Calculated properties

## Zr2SbP (space group P63/mmc), r2SCAN structure
r2SCAN + spin-orbit coupling + Boltzmann transport with a constant relaxation time results
remark: the same calculation in r2SCAN missed its lab check on Hall coefficients for a constant mean free path
ordinary weak-field Hall coefficient at 295 K (negative if electron-like) (field along a): -9.40 ×10⁻¹⁰ m³/C
ordinary weak-field Hall coefficient at 295 K (negative if electron-like) (field along c): -5.24 ×10⁻¹⁰ m³/C
ordinary weak-field Hall coefficient at 295 K (negative if electron-like) (averaged over directions): -8.01 ×10⁻¹⁰ m³/C